Compound; Symmetry; Method; Remark; Result
Fe2CuAgO4; P-6m2; HSE06; doubtful: the run may have ended in a false, metastable or unconverged electronic or spin state; largest spin moment on one atom 0.976 μB
BiLi2SbS4; P2/m; PBEsol; -; calculated smallest direct gap 1.044 eV